Q: What does PBE0-D3(BJ)/SMD//B3LYP-D4 with 12 explicit outer waters give for the aqueous complexation reaction [In(C<sub>3</sub>H<sub>4</sub>N<sub>2</sub>)(H<sub>2</sub>O)<sub>5</sub>]3+ + C<sub>3</sub>H<sub>4</sub>N<sub>2</sub> = [In(C<sub>3</sub>H<sub>4</sub>N<sub>2</sub>)<sub>2</sub>(H<sub>2</sub>O)<sub>4</sub>]3+ + H<sub>2</sub>O (ligand, in any protonation state: imidazole) (remark: the same calculation in ωB97M-V/SMD missed its lab check; the method's mean absolute error on like measurements is 2.2 log units)?
A: The common logarithm of the equilibrium binding constant at 25 °C is 4.2.

Q: What does PBE0-D3(BJ)/SMD//B3LYP-D4 with no outer waters give for the reaction of [Al(C<sub>2</sub>H<sub>3</sub>O<sub>2</sub>)(H<sub>2</sub>O)<sub>5</sub>]²⁺ with C<sub>2</sub>H<sub>3</sub>O<sub>2</sub>⁻ in water to give [Al(C<sub>2</sub>H<sub>3</sub>O<sub>2</sub>)<sub>2</sub>(H<sub>2</sub>O)<sub>4</sub>]⁺ and H<sub>2</sub>O (ligand, in any protonation state: acetate) (remark: the same calculation in ωB97M-V/SMD missed its lab check; the method's mean absolute error on like measurements is 8.8 log units)?
A: The common logarithm of the equilibrium binding constant at 25 °C is 10.9.